Computed values

| Crystal | Symmetry | Case | Functional | Remark | Result |
|---|---|---|---|---|---|
| Sb2Ti6V | P-62m | neutral Vac_Ti (13-fold site), 27-atom supercell, elemental reference states | SCAN+rVV10 | doubtful: it includes the strain energy of another functional's geometry | ΔEf 2.46 eV |
| germanium | P43212 | Be_Ge (site 2 of 2), substituted fraction x = 1/24 | GFN1-xTB (tight binding) | - | theoretical widest DOS gap near the Fermi level EF 0.697 eV; theoretical electronic gap between occupied and empty levels 0.000 eV |